With HSE06 hybrid DFT, we obtain for SrLaAg2Ga2 (P-3m1, no. 164) (remark: doubtful: it relaxed to a cell whose proportions differ from the given one's by over 8%) a B_0 of 45 GPa. Calculations on Ga5N2P3 (R3m) with DFT (PBEsol) yield a B_0 of 104 GPa. With HSE12s, we obtain for Y2FeZnC (P4/mmm, no. 123) a B_0 of 109 GPa. With DFT (PBEsol), we obtain for Mg3TiRh4 (R-3m, no. 166) a B_0 of 150 GPa. With DFT (PBEsol), we obtain for LaYPtPd (F-43m, no. 216) a B_0 of 98 GPa. With SevenNet-0 (machine-learned potential), we obtain for ilmenite-type CaPbO3 (R-3, no. 148) a B_0 of 97 GPa. With DFT (PBEsol), we obtain for ordered CuGa0.5Al0.5O2 (P-6m2, no. 187) a B_0 of 175 GPa. With MACE-MPA-0 (machine-learned potential), we obtain for CaCu4Sn (F-43m, no. 216) a B_0 of 79 GPa.